Computed values

[r2SCAN+rVV10] MgSb3 (space group Im-3m): net magnetization = 0.00 μB per atom
[r²SCAN] cubic P6Pd20Pm3 (space group Fm-3m, No. 225) (remark: 4f moments left out): net magnetization = 0.00 μB per atom
[HSE06] trigonal As2BaO6 (space group P-31m, No. 162): net magnetization = 0.00 μB per atom
[r²SCAN] monoclinic ordered In0.75Ga0.25Pa3N6 (space group Cm, No. 8): net magnetization = 0.00 μB per atom
[r²SCAN] tetragonal Fe4Mn5Sb2Se5 (space group I4/mmm, No. 139) (remark: the magnetic order is undecided): net magnetization = 0.40 μB per atom
[r²SCAN] orthorhombic PSSi (space group Pnma, No. 62): net magnetization = 0.00 μB per atom
[r²SCAN] rhombohedral MoO12Sc6 (space group R-3, No. 148): net magnetization = 0.00 μB per atom
[r²SCAN] orthorhombic La2O5Sc2 (space group Pnma, No. 62): net magnetization = 0.00 μB per atom
[r2SCAN+rVV10] tetragonal AgIn2LiTe4 (space group I-4, No. 82): net magnetization = 0.00 μB per atom
[r²SCAN] MgAl2SiN4 (space group Cmc21): net magnetization = 0.00 μB per atom
[r²SCAN] orthorhombic BC14NSi16 (space group Pmm2, No. 25): net magnetization = 0.00 μB per atom
[r2SCAN+rVV10] rhombohedral ordered Ba2BiCd0.5Zn0.5O6 (space group R-3m, No. 166): net magnetization = 0.00 μB per atom